{"formula": "YF3(010)", "case": "reaction Y* + F* + HNMe2(g) → Y(NMe2)* + HF(g) at a top Y atom (originally bonded to 8 F), 1.66 nm² cell", "xc": "HSE06-D3(BJ)//r²SCAN+rVV10", "remark": "not checked against measurements", "energy of reaction for ligand uptake [eV]": 1.35}
{"formula": "fluorinated (111) facet of bixbyite In₂O₃ carrying 3.4 F per square nanometre", "case": "reaction In(HCOO)2* + F* + HCOOH(g) → In(HCOO)3* + HF(g) at a top In atom (originally bonded to 3 O and 3 F), 1.78 nm² surface cell", "xc": "rev-vdW-DF2//r²SCAN+rVV10", "remark": "not checked against measurements; a state may be metastable", "energy of reaction for ligand uptake [eV]": 0.11}
{"formula": "amorphous HfF₄ model", "case": "reaction Hf(HCOO)* + F* + HCOOH(g) → Hf(HCOO)2* + HF(g) at a top Hf atom (originally bonded to 6 F), 1.39 nm² surface cell", "xc": "ωB97M-V//r²SCAN+rVV10", "remark": "not checked against measurements; one site of one small amorphous model", "energy of reaction for ligand uptake [eV]": -0.12}
{"formula": "amorphous AlOF model", "case": "reaction Al* + F* + Ga(NMe2)3(g) → Al(NMe2)* + GaF(NMe2)2(g) at a top Al atom (originally bonded to 4 F and 2 O), rebuilt surface, 1.39 nm² simulation cell", "xc": "HSE06-D3(BJ)//r²SCAN+rVV10", "remark": "not checked against measurements; one site of one small amorphous model", "energy of reaction for ligand uptake [eV]": -0.02}
{"formula": "(0001) LaF₃ surface", "case": "reaction LaI* + F* + SiI4(g) → LaI2* + SiFI3(g) at a top La atom (originally bonded to 9 F), 1.33 nm² surface cell", "xc": "r²SCAN+rVV10", "remark": "not checked against measurements", "energy of reaction for ligand uptake [eV]": -0.70}
{"formula": "(101̄4) MgCl₂ surface", "case": "reaction Mg* + Cl* + CH4(g) → Mg(CH3)* + HCl(g) at a top Mg atom (originally bonded to 5 Cl), 1.56 nm² surface cell", "xc": "RPBE//r²SCAN+rVV10", "remark": "not checked against measurements", "energy of reaction for ligand uptake [eV]": 2.70}
{"formula": "LaCl3(10-10)", "case": "reaction La* + Cl* + CH4(g) → La(CH3)* + HCl(g) at a top La atom (originally bonded to 8 Cl), 1.96 nm² cell", "xc": "RPBE//r²SCAN+rVV10", "remark": "not checked against measurements", "energy of reaction for ligand uptake [eV]": 2.85}
{"formula": "bare bixbyite-type Y₂O₃(111)", "case": "reaction Y* + Hhfac(g) → Y(hfac)* + H* (on O) at a top Y atom (originally bonded to 5 O), 1.94 nm² surface cell", "xc": "rev-vdW-DF2//r²SCAN+rVV10", "remark": "not checked against measurements; a state may be metastable", "energy of reaction for ligand uptake [eV]": -3.17}